Calculations on intermediate 2 of the F⁻-induced Si-Ge bond cleavage of SiH$_2$(GeH$_3$)-GeH$_3$, a cluster model of SiGe, in water (2 further explicit waters, etchant at 1 mol/L, associative path; at this point: with the bond broken and a new group on the center) with B3LYP-D4/C-PCM yield a silicon–germanium separation along the bond to the leaving group of 4.255 Å, a silicon–fluorine distance in the new bond of 1.670 Å and a ∠(new ligand–central atom–leaving group) of 96 degrees.